DFT results

the gas-phase reaction Hf(MeCp)2Me(OMe) + H2O → Hf(MeCp)2(OH)(OMe) + CH4 was studied in CCSD(T)//PBE0-D3(BJ) (remark: not checked against measurements), where its reaction enthalpy at 298 K equals -146.7 kJ/mol.
the gas-phase formation of TiHCl3 and CH3SiH2SiH3 from Ti(CH3)Cl3 and Si2H6 via ligand exchange was studied in PBE0-D3(BJ)//ωB97X-D3(BJ) (remark: not checked against measurements), where its enthalpy of reaction at 298 K equals 22.7 kJ/mol.